Simulation summary

Ir(100) surface carrying 0.9 adsorbed sulfur atoms per nm², with no termination before adsorption, 1.18 nm² cell | rev-vdW-DF2//r2SCAN+rVV10 (remark: r2SCAN+rVV10 missed its lab check on level shifts) | φ 5.70 eV | work function change relative to the unmodified surface -0.10 eV
transition state of the gas-phase protolysis Ir(acac)(CO)2 + PH3 → Ir(PH2)(CO)2 + Hacac, singlet path; Hacac: acetylacetone (enol), acac: acetylacetonate | ωB97X-D3(BJ) | interatomic distance R(Ir-O) of the cleaving bond 2.07 Å | Mayer bond order (MBO) of the Ir–O bond being broken 0.37 | interatomic distance R(H-P) of the cleaving bond 1.68 Å | Mayer bond order (MBO) of the H–P bond being broken 0.56 | length of the forming Ir–P bond 2.37 Å | Mayer's bond order for the nascent iridium-phosphorus bond 0.78